Simulation summary

- Au5Sn (R32, No. 155), Ca incorporated on the Au sublattice (next to 10 Au and 2 Sn), sublattice concentration 1/20: DFT (r2SCAN) (remark: doubtful: it includes the strain energy of another functional's geometry) substitution energy -1.94 eV
- Sn2Cd2PbSeTe4 (Cmmm, No. 65): DFT (r2SCAN) density 6.891 g/cm³, mean distance to the nearest neighbour 2.954 Å, lattice constant a 6.282 Å, lattice constant b 30.74 Å, lattice constant c 6.282 Å, mean distance from Pb to its 6 nearest neighbours 3.183 Å
- palladium triphosphide (Im-3, No. 204): DFT (LDA) density of states within about 0.4 eV of the Fermi level 0.396 states/eV per atom
- TaNb2Mo3 (Cmmm, No. 65), Hf incorporated on the Mo sublattice (next to 4 Mo and 4 Nb), sublattice concentration 1/12: SevenNet-l3i5 (machine-learned potential) substitution energy 0.26 eV
- Ti5Te (Cmmm), neutral Ti vacancy (site 3 of 3), 36-atom cell, Ti-rich: DFT (r2SCAN) formation energy 1.88 eV
- Ir2Zn2B (P4/mbm, No. 127): HISS density of states within about 0.4 eV of the Fermi level 0.262 states/eV per atom
- TaW4 (I4/m), neutral W vacancy, 25-atom cell: DFT (r2SCAN) mean outward shift of the defect site's first shell of neighbours -0.044 Å, largest shift of a host atom 0.079 Å
- U2Pt2In (P42/mnm, No. 136), (100)-oriented surface, 11.1 Å thick layer: SevenNet-0 (machine-learned potential) surface energy 1.25 J/m2
- Ga2S2Te (I41md, No. 109), C incorporated on the Ga sublattice, sublattice concentration 1/16: hybrid DFT (HSE06) computed widest gap near the Fermi level 1.152 eV, computed gap between filled and empty levels 1.152 eV, net spin moment of the cell 1 μB, largest spin moment on one atom 0.272 μB
- calcium nitride (P-3m1, No. 164), (11-20)-oriented surface, 9.6 Å thick layer: DFT (PBEsol) electron affinity 2.22 eV
- HfNAt, P substituting for N in a sheet, 1 in 8: HISS (remark: doubtful) electron affinity 3.64 eV
- FrVTe2 (C2/c, No. 15), (100)-oriented surface, 11.3 Å thick layer: r²SCAN+D3(BJ)-ATM net magnetic moment 0.50 μB/atom
- strontium arsenide (P-3m1, No. 164), (0001)-oriented surface, 6.7 Å thick layer: DFT (PBEsol) mean distance to the nearest neighbour 3.120 Å, distance between the film's outermost nuclei 4.038 Å, shortest distance between two atoms 3.067 Å
- InAl3P4 (Pm, No. 6), Zn incorporated on the Al sublattice (site 2 of 3), sublattice concentration 1/12: rev-vdW-DF2 (remark: doubtful: it includes the strain energy of another functional's geometry) substitution energy 1.61 eV
- CsAcS2 (R3m, No. 160), (11-20)-oriented surface, 6.6 Å thick layer: mBEEF ionization energy 4.09 eV
- BaPd3Ga4 (P4/mmm, No. 123), Au incorporated on the Pd sublattice (8-fold site), Au doping level: 16.7%: DFT (LDA) density of states within about 0.4 eV of the Fermi level 0.427 states/eV per atom
- V4SnC2Se (P-6m2): SevenNet-l3i5 (machine-learned potential) bulk modulus 160 GPa
- Hf4S5Se2Te (Cm), Br substituting for S (site 2 of 5), 1 in 20: MS-PBEl density of states within about 0.4 eV of the Fermi level 0.228 states/eV per atom
- TaNbRu4Co2 (P4/mmm), neutral Nb-on-Ta antisite, 32-atom cell, from the pure elements: BEEF-vdW (remark: doubtful: it includes the strain energy of another functional's geometry) formation energy 0.19 eV
- GaAlAs2 (Pm): r²SCAN+rVV10 computed widest gap near the Fermi level 1.640 eV, computed gap between filled and empty levels 1.640 eV
- Rh4Pt5 (I4/mmm, No. 139): DFT (PBEsol) volume 14.3 Å³/atom
- RhCo2Ni2Al5 (P4/mmm), (110) surface, 6.1 Å film: hybrid DFT (HSE06) (remark: doubtful) work function 4.89 eV
- SnGe2 (I-4m2), Al substituting for Ge (next to 4 Sn), 1 in 20: DFT (PBEsol) substitution energy 0.50 eV
- Hf6FeTe2 (P31m), P substituting for Te, 1 in 6: DFT (LDA) (remark: doubtful: it includes the strain energy of another functional's geometry) substitution energy -1.54 eV
- Hf4ZrC5 (I4/m, No. 87), (110)-oriented surface, 10.3 Å thick layer: DFT (r2SCAN) density of states within about 0.2 eV of the Fermi level 0.116 states/eV per atom
- Sc4S3 (Cmmm, No. 65), Se incorporated on the S sublattice (site 1 of 2), sublattice concentration 1/12: DFT (PBEsol) density of states within about 0.4 eV of the Fermi level 0.532 states/eV per atom
- B2 TiCo (Pm-3m, No. 221), Si incorporated on the Co sublattice, sublattice concentration 1/16: r²SCAN+rVV10 density of states within about 0.4 eV of the Fermi level 0.675 states/eV per atom, spin polarisation near the Fermi level 64.49 %, net spin moment of the cell 15.07 μB, largest spin moment on one atom 1.487 μB
- beta-sodium azide, (11-20)-oriented surface, 10.9 Å thick layer: TM (remark: doubtful) electron affinity 3.17 eV
- CaLaZnIn (F-43m, No. 216), (110)-oriented surface, 5.3 Å thick layer: HISS density of states within about 0.2 eV of the Fermi level 0.452 states/eV per atom
- Nb3TeI7 (P3m1), sheet, 2 layers: HSE06+D3(BJ) computed smallest direct gap 0.757 eV
- Ca3Ga4Al2 (C2/m), neutral Al-on-Ca antisite (12-fold site), 27-atom cell: DFT (PBEsol) density of states within about 0.4 eV of the Fermi level 0.404 states/eV per atom
- Ti2VSi2 (P4/mbm, No. 127): DFT (LDA) density of states within about 0.2 eV of the Fermi level 0.563 states/eV per atom